{"compound": "Si7CGe6", "space_group": "R3", "method": "mBJ", "theoretical largest energy gap near the Fermi level [eV]": 1.226, "theoretical ε(lowest unoccupied) − ε(highest occupied) [eV]": 1.226}
{"compound": "CaPb4S5", "space_group": "Immm", "system": "neutral Pb vacancy (site 1 of 2), 30-atom cell", "method": "HSE06", "theoretical largest energy gap near the Fermi level [eV]": 1.520, "theoretical ε(lowest unoccupied) − ε(highest occupied) [eV]": 0.000}
{"compound": "manganese disulfide", "system": "neutral Mn vacancy in a sheet, 36 atoms/cell", "method": "HSE06", "theoretical largest energy gap near the Fermi level [eV]": 0.244, "theoretical ε(lowest unoccupied) − ε(highest occupied) [eV]": 0.130, "net spin magnetization integrated over the cell [Bohr magnetons]": 29, "largest single-site spin moment (m_max) [Bohr magnetons]": 3.449}
{"compound": "Ga4Al3N7", "space_group": "Cm", "system": "Mn substituting for Al (site 2 of 3), 16.7% Mn", "method": "HISS", "theoretical largest energy gap near the Fermi level [eV]": 2.053, "theoretical ε(lowest unoccupied) − ε(highest occupied) [eV]": 2.053, "net spin magnetization integrated over the cell [Bohr magnetons]": 4, "largest single-site spin moment (m_max) [Bohr magnetons]": 3.437}
{"compound": "calcium ruthenium oxide (CaRu2O6)", "space_group": "P-31m", "system": "neutral O vacancy, 27 atoms/cell", "method": "r2SCAN+D3(BJ)-ATM", "remark": "doubtful: the cells may be in different spin or electronic states, so their differences needn't come from the stated change", "theoretical largest energy gap near the Fermi level [eV]": 0.398, "theoretical ε(lowest unoccupied) − ε(highest occupied) [eV]": 0.398}
{"compound": "Al4P2AsSb", "space_group": "I-4", "system": "Si at the P position (site 1 of 2), substitution level 1/8", "method": "HSE06", "remark": "doubtful", "theoretical largest energy gap near the Fermi level [eV]": 0.722, "net spin magnetization integrated over the cell [Bohr magnetons]": 1}
{"compound": "thallium zirconium sulfide (Tl4ZrS4)", "space_group": "C2/m", "method": "HSE06", "theoretical largest energy gap near the Fermi level [eV]": 1.821, "theoretical ε(lowest unoccupied) − ε(highest occupied) [eV]": 1.821}
{"compound": "indium aluminum arsenide (In2AlAs3)", "space_group": "Pm", "system": "Sn at the Al position (site 1 of 2), substitution level 1/4", "method": "HSE06", "theoretical largest energy gap near the Fermi level [eV]": 0.510, "theoretical ε(lowest unoccupied) − ε(highest occupied) [eV]": 0.000}